Simulation summary

With r²SCAN+rVV10 with HSE06 band edges, we obtain for gallium antimonide (110) (F-43m) on a palladium diselenide (001) (Pbca) substrate a valence band offset Ev(GaSb) − Ev(PdSe2) of 0.25 eV. Calculations on bismuth selenide (0001) (R-3m) on a hafnium diselenide (0001) (P-3m1) substrate with r²SCAN+rVV10 with HSE06 band edges yield a valence band offset Ev(Bi2Se3) − Ev(HfSe2) of -0.06 eV. Calculations on silver aluminum selenide (110) (I-42d) on a magnesium germanium phosphide (110) (I-42d) substrate with r²SCAN+rVV10 with HSE06 band edges (remark: not checked against measurements) yield a valence band offset Ev(AgAlSe2) − Ev(MgGeP2) of -0.29 eV and a conduction band offset Ec(AgAlSe2) − Ec(MgGeP2) of -0.06 eV. With r²SCAN+rVV10 with HSE06 band edges, we obtain for lithium hydride (100) (Fm-3m) on an Al5C3N(0001) (P63/mmc) substrate a valence band offset Ev(LiH) − Ev(Al5C3N) of -1.16 eV and a conduction band offset Ec(LiH) − Ec(Al5C3N) of 0.50 eV.